Computed values

1. Ni2Pd13 in P-1: r2SCAN largest atomic moment 1.26 μB, magnetisation 0.36 T, size of the spin polarisation at Fermi level 72 %, lead of parallel spins over the best other order 68 meV per magnetic atom
2. zinc beryllium telluride ZnBe3Te4 in P-43m, #215: HSE06 calculated least direct gap 2.71 eV
3. interface between Ir3Sr and amorphous HfSiO4: r2SCAN (remark: a learned potential made the glass; this method failed a lab check: effective work function on HfO₂) effective work function 3.89 eV
4. P6/mmm BaAg5 (11-21) on top of P21/m Pt6Si5 (001): r2SCAN+rVV10 work of separation 2.16 J/m², shortest distance across 2.58 Å, contact potential -1.89 eV